Simulation summary

amorphous Hf0.5Zr0.5O2 on an amorphous SiO2 substrate, Hf atom (bonded to 6 O at 2.02 to 2.22 Å and 1 H at 2.20 Å; bonded to the added H; 3.4 Å into the amorphous Hf0.5Zr0.5O2 from the interface) at interstitial H (charge -2; spin moment 1 μB; 4.5 Å into the amorphous Hf0.5Zr0.5O2 from the interface) in a stack
functional: HSE06 hybrid DFT
remark: one small model of the interface; includes a wider rearrangement of the stack
hafnium partial atomic charge (IAO scheme, ground state): 1.45 e

Hf0.5Zr0.5O2/SiO2 on Si(001), Hf atom (bonded to 1 H at 1.86 Å and 6 O at 2.00 to 2.52 Å; bonded to the added H; 0.9 Å into the amorphous SiO2 from the SiO2/Hf0.5Zr0.5O2 interface nearest the channel's lower face) at interstitial H (charge -1; 1.8 Å into the amorphous SiO2 from the SiO2/Hf0.5Zr0.5O2 interface nearest the channel's lower face) in a stack
functional: HSE06 hybrid DFT
remark: one small model of the interface
hafnium partial atomic charge (IAO scheme, ground state): 1.51 e